LAK on r²SCAN geometries gives an In atom (bonded to 6 O at 2.09 to 2.63 Å) in amorphous indium gallium zinc oxide with an atomic ratio of In:Ga:Zn = 3:1:2 (undefected host, quenched structure no. 4) (remark: such values missed their lab check, which had only other elements; a learned potential made the glass) a quadrupole coupling C_Q of ¹¹⁵In of 293 MHz.

transition-state theory on optB88-vdW//r²SCAN+rVV10 predicts that the reaction Mo(CO)6 → Mo(CO)5* + CO* at a full inhibitor layer of acetic acid (bound by AcOH → C2H3O2* + ½ H2; 7.4 per nm²) on clean tungsten (110) surface (10 Pa gas pressure, 1.48 nm² cell) (remark: not checked against measurements; a structure isn't fully relaxed; from a constrained structure, not a true saddle; the inhibitors move aside, over an unknown barrier; with estimated vibrations) has a log10 of the rate constant of the reaction from the adsorbed state in s⁻¹ (250 °C) of -50.1.

ωB97M-V/C-PCM//B3LYP-D4 gives HF2⁻-mediated Zr–O bond cleavage in the Zr(OH)3-OSi(OH)3 cluster model of zirconium silicate in aqueous solution (3 additional explicit water molecules, 1 M etchant, pathway in which the metal first binds the incoming group) (remark: this method missed its lab check; includes the metal's uptake of water; the metal may hold too few waters; forms with a further bridge, which can be much lower, were left out) a Gibbs energy of the third intermediate relative to the separated reactants (with the bond whole and a new group other than water on the metal, 25 °C) of -113.5 kJ/mol, a Gibbs energy of the fourth transition state relative to the separated reactants (Zr-O breaks, 25 °C) of -76.2 kJ/mol and a Gibbs energy of the product complex relative to the separated reactants (25 °C) of -111.7 kJ/mol.

DD-PBE0 on HSE06 geometries gives an O_As center in GaAs (gallium arsenide) (charge 0, spin 1/2, about C3v symmetry, nucleus: As with 4 Ga at 2.45 to 2.46 Å, 10.08 Å from the atom with the most spin, mean of 3 alike) (remark: this charge is never the stable one) a net spin on the atom (in its Voronoi cell) of 0.003 electrons.

LAK + Landauer transport predicts that a symmetric Σ5 [001] tilt grain boundary on the (310) plane of CsCl-type NiAl containing Ru in place of Ni (solute coverage 1.29 atoms/nm²) (remark: the same calculation in r2SCAN missed its lab check on pure metals' clean boundaries; may not be converged) has a specific resistance added to the clean boundary's of 0.032 fΩ m², a specific resistance of 0.627 fΩ m², a mean electron reflection probability of 38.5 % and a Landauer conductance per area of 0.6139 ×10¹⁵ S/m².

PBE0-D3(BJ)//ωB97X-D3(BJ) gives the polar dissociation of an isolated ICl2 molecule to ICl⁺ and Cl⁻ by electron impact (remark: not checked against measurements) a thermochemical threshold energy at 0 K of 7.47 eV.

BEEF-vdW on rescaled rev-vdW-DF2 geometries gives Ru in place of one Al atom in the top plane of the Al-terminated RuAl(100) surface (remark: the same calculation in rev-vdW-DF2 missed its lab check on pure metals; magnetic, but relaxed without spin; reference state: magnetic, but relaxed without spin) a segregation energy (from the like site 5.8 Å deep, negative if this site is favored) of 0.32 eV.

GGA-PBEsol predicts that LiSrGe2 (Pnma) (r2SCAN structure, axes b < a < c) has a ballistic conductance per area (across the (001) plane) of 0.121 ×10¹⁵ S/m², a ballistic conductance per area (across the (100) plane) of 0.292 ×10¹⁵ S/m², a ballistic conductance per area (across the (010) plane) of 0.310 ×10¹⁵ S/m², a ballistic conductance per area (across the (110) plane) of 0.293 ×10¹⁵ S/m², a ballistic conductance per area (across the (101) plane) of 0.254 ×10¹⁵ S/m² and a ballistic conductance per area (across the (011) plane) of 0.293 ×10¹⁵ S/m².

ωB97M-V//ωB97X-D3(BJ) predicts that the reaction Ni(CH2CHCH2)2(g) + Si2H6(g) → Ni(CH2CHCH2)(SiH3)(g) + SiH3CH2CHCH2(g) (remark: not checked against measurements; the saddle lies below the separated products) has an activation enthalpy at 298 K (from separated reactants, singlet path) of 8.6 kJ/mol.

r²SCAN predicts that an In atom (neighbours O at 2.14, 2.17, 2.18, 2.18, 2.19 and 2.29 Å; nearest metal In at 3.22 Å; 3.72 Å from the defect) at interstitial H (charge 0; as H on metal; nearest metals Zn at 1.9 Å, In at 2.7 Å, Ga at 2.9 Å, Ga at 3.2 Å and In at 3.2 Å) in a-InGaZnO4 (remark: a learned potential made the glass; the structure isn't a minimum in HSE06; this method's Ga and In couplings were 30 to 70% too small in two measured radicals; the isotropic part lacks core polarization; this form is never the stable one in HSE06) has an isotropic ¹¹⁵In hyperfine coupling of -21.8 MHz, a principal ¹¹⁵In hyperfine value (smallest in size) of -21.2 MHz, a principal ¹¹⁵In hyperfine value (middle in size) of -22.0 MHz and a principal ¹¹⁵In hyperfine value (largest in size) of -22.2 MHz.

LAK on r²SCAN geometries predicts that a Ga atom (bonded to 5 O; 3.43 Å from the defect) at interstitial H (charge +1; as a hydroxyl; nearest metals Ga at 2.5 Å, Zn at 2.6 Å, Ga at 2.8 Å, Ga at 3.4 Å and Zn at 3.5 Å) in a-GaZnO (Ga:Zn = 5:1) (remark: such values missed their lab check; a learned potential made the glass; includes a lasting rearrangement of the glass; the sign means little, as η is near 1) has a quadrupole coupling C_Q of ⁷¹Ga of -10.7 MHz.

r²SCAN on r²SCAN+rVV10 geometries gives one HCl molecule in amorphous Si42C10O64 cell representing H-free SiOC with 9 at.% C (min.-energy site, 1 cell, d(center–nearest atom) = 3.31 Å in pristine glass, min. contact d(H···O) = 2.15 Å) (remark: not checked against measurements; the glass is a bond-switching model; for the intact gas, which may also react with the glass) a solution energy (from the free gas, negative if bound) of -0.23 eV.

r²SCAN predicts that an extra W atom in amorphous Ta36Si14N50 (relaxed from the largest voids, mean over sites) (remark: a learned potential made the glass) has a Bader charge of W (at rest) of 1.13 e, a Bader volume of W (at rest) of 14.9 Å³, a magnetic moment of W (at rest) of 0.0 μB and a distance from W to its nearest atom (at rest) of 2.04 Å.

transition-state theory on HSE06-D3(BJ)//r²SCAN+rVV10 gives the reaction aniline → NHPh* + H* (by N-H scission) on Cu2O(100) with 5.6 bridging OH per nm² (a model of copper's native oxide) (1.43 nm² cell, gas at 10 Pa) (remark: r2SCAN+rVV10 missed its lab check on sticking probabilities; the product can fall back, so it assumes a further step that takes 1 s; with estimated vibrations) a log10 of the net rate per site in s⁻¹, ignoring competing reactions (150 °C) of -1.8, a log10 of the net rate per site in s⁻¹, ignoring competing reactions (250 °C) of -4.2, a log10 of the net rate per site in s⁻¹, ignoring competing reactions (350 °C) of -5.7 and a log10 of the net rate per site in s⁻¹, ignoring competing reactions (450 °C) of -6.9.

r²SCAN+rVV10//rev-vdW-DF2 predicts that HCN adsorbed on the Si-terminated HfSi(210) surface (b < c < a) (remark: the same calculation in rev-vdW-DF2 missed its lab check on binding energies) has a harmonic free energy of adsorption at 10 Pa (200 °C) of -0.69 eV, a harmonic free energy of adsorption at 10 Pa (300 °C) of -0.43 eV and a harmonic free energy of adsorption at 10 Pa (400 °C) of -0.17 eV.

r²SCAN with HSE06 band edges gives a H_C center in monoclinic B4C (Cm, No. 8) (2a site, 4-fold coordinated by B, average neighbour distance 1.56 Å, at the chemical potentials giving the lowest formation energy, μ_H = -0.71 eV and μ_C = -0.55 eV referenced to the elements) (remark: not checked against measurements) a formation energy with Fermi level at valence band top (charge +1) of 2.37 eV, a formation energy with Fermi level at valence band top (charge 0) of 2.81 eV, a formation energy with Fermi level at valence band top (charge -1) of 3.91 eV and a formation energy with Fermi level in mid gap of 2.01 eV.

r²SCAN predicts that a Zn atom (with a share of the trapped electrons; neighbours O at 1.93 and 1.98 Å; nearest metal Zn at 2.47 Å; 1.63 Å from the defect) at an O vacancy holding one H (charge -1; as H on metal; the missing O was bonded to 1 Ga and 3 Zn; nearest metals Zn at 1.4 Å, Zn at 1.4 Å, Zn at 1.6 Å, Zn at 3.4 Å and Zn at 3.4 Å) in amorphous indium gallium zinc oxide with an atomic ratio of In:Ga:Zn = 1:3:6 (remark: a learned potential made the glass; metals trap two of the electrons, and in HSE06 such forms are almost never as stable as charge +1) has a gain of s electrons in the atom's sphere (relative to the same atom without the defect) of 0.10.

HSE06-D3(BJ)//r²SCAN+rVV10 gives the reaction SiH4(g) → SiH3* + H* (dissociative adsorption) at two neighbouring atoms of a step's edge (bare Si and bare Si) on stepped (000-1) surface of 4H-SiC (bilayer step height), all other surface sites capped by H (2.62 nm² surface cell) (remark: not checked against measurements; a structure isn't fully relaxed; its electronic state is in doubt) an adsorption energy before reaction (negative if bound) of -0.37 eV and a reaction energy (from the separated reactants to the product) of -3.28 eV.

r²SCAN predicts that a H_i center in hexagonal GeO2 (charge state +1) (remark: such values missed their lab check) has an initial-state O 1s binding-energy shift from the perfect crystal (one atom 1.0 Å from the defect's centre) of 2.78 eV, an initial-state O 1s binding-energy shift from the perfect crystal (one atom 2.0 Å from the defect's centre) of 0.98 eV, an initial-state Ge 2p binding-energy shift from the perfect crystal (mean over 2 atoms 2.4 Å from the defect's centre) of 1.31 eV, an initial-state O 1s binding-energy shift from the perfect crystal (one atom 2.6 Å from the defect's centre) of 0.89 eV, an initial-state O 1s binding-energy shift from the perfect crystal (one atom 2.7 Å from the defect's centre) of 0.92 eV and an initial-state O 1s binding-energy shift from the perfect crystal (one atom 2.8 Å from the defect's centre) of 0.61 eV.

PBEsol + Landauer transport gives the asymmetric 48.9° grain boundary (1 -4 0)/(-10 -2 7) (Σ51) in fcc Ir (remark: the same calculation in r2SCAN missed its lab check; a form of nearly equal energy has another resistance) a specific resistance of 0.685 fΩ m², a mean electron reflection probability (incident from the (1 -4 0) grain) of 58.4 %, a mean electron reflection probability (incident from the (-10 -2 7) grain) of 58.2 % and a Landauer conductance per area of 0.8520 ×10¹⁵ S/m².

PBEsol on HSE06 geometries gives a Fe_Ga center in GaN (gallium nitride) (charge -1, spin 2, about Cs symmetry, nucleus: Ga with 4 N at 1.90 to 1.96 Å, 3.19 Å from the atom with the most spin, mean of 2 alike) (remark: not a gapped ground state in this method; the isotropic part lacks core polarization) an isotropic ⁶⁹Ga hyperfine coupling a of 5.88 MHz and an axial ⁶⁹Ga hyperfine coupling b (A∥ = a + 2b) of 0.56 MHz.

RPBE//rev-vdW-DF2 predicts that the reaction cyclo[C(CHCH)CCHCHCHCH]* + O* → cyclo[C(CHCH)CCCHCHCH]* + OH* on Mo(321) (remark: not checked against measurements) has a reaction energy (each species adsorbed separately) of -0.39 eV.

HSE06//r²SCAN+rVV10 predicts that the removal of one surface atom as GeO(g) on initially bare Ge(100), with buckled dimers (p(2×2)), after adsorbing 18.8 O per nm² (1.28 nm² cell) (remark: not checked against measurements; a rebuilt layer, which a real surface needn't reach; an upper bound) has a removal energy (at the easiest site found, with any ligands taken from the surface) of 3.47 eV.

LAK on r²SCAN geometries predicts that a Zn atom (bonded to 4 O; 3.42 Å from the defect) at an O vacancy holding one H (charge +1; as H on metal; the missing O was bonded to 2 In and 1 Zn; nearest metals In at 1.8 Å, Zn at 1.9 Å, In at 2.1 Å, In at 3.3 Å and Zn at 3.4 Å) in amorphous indium gallium zinc oxide with an atomic ratio of In:Ga:Zn = 3:1:1 (remark: such values missed their lab check; a learned potential made the glass; includes a lasting rearrangement of the glass) has a quadrupole coupling C_Q of ⁶⁷Zn of 31.4 MHz.